When monoclinic Cs₃Bi₃Se₅S (Cm, #8) is calculated with OFR2 (remark: doubtful: it includes the strain energy of another functional's geometry), the energy of mixing from CsBiSe2 and CsBiS2 in the R3m structure is 1.429 meV/atom.